Calculated properties

Crystal; Symmetry; Case; Method; Remark; Maximum host-atom displacement [Å]
alpha-Zr; -; neutral interstitial zirconium, 36-atom cell; PBE; -; 0.424
hexagonal La2Si3O9; P6_3/m, No. 176; neutral interstitial oxygen, 28-atom cell; LDA; -; 1.102
trigonal Hf3S2Se3Te; P3m1, No. 156; neutral interstitial lithium, 36-atom cell; PBE+D3(BJ); -; 0.201
MgNiO2; R-3m; neutral O interstitial, 28-atom cell; r2SCAN; -; 0.681
rhombohedral InGaPSb; R3m, No. 160; neutral interstitial indium, 28-atom cell; PBEsol; -; 2.611
Pb2TiNbO6; P4/mmm; neutral H interstitial, 30-atom cell; PBEsol; -; 0.550
trigonal ThHf2O6; P-31m, No. 162; neutral interstitial lithium, 27-atom cell; r2SCAN; -; 0.194
HgCdSeTe; Pmm2; neutral Cu interstitial, 32-atom cell; PBE; -; 0.234
alpha-MgCl2; R-3m; neutral Li interstitial, 36-atom cell; PBE+D3(BJ); -; 0.095
rhombohedral PbSiC2; R3m, No. 160; neutral interstitial lithium, under -1% of biaxial strain in the (0001) plane (on the ordered crystal's own axes), 28-atom cell; PBE; -; 0.096
hexagonal WMo3Se8; P-6m2, No. 187; neutral interstitial oxygen, 36-atom cell; r2SCAN+D3(BJ); doubtful: the cells may differ in a second way, such as a distortion that only some of them made, so their differences needn't come from the stated change; 1.667
monoclinic LaYTa2O8; C2, No. 5; neutral interstitial hydrogen, 24-atom cell; LDA; -; 0.261
rhombohedral Sb; R-3m, No. 166; neutral interstitial carbon, 32-atom cell; PBEsol; -; 0.905
CaZn2AsBi; P3m1; neutral Bi interstitial, 30-atom cell; PBE; -; 3.480
ZnO; F-43m; neutral O interstitial, 32-atom cell; PBEsol; -; 0.707
orthorhombic Ba2ZrTiO6; Amm2, No. 38; neutral interstitial barium, 30-atom cell; PBEsol; -; 0.756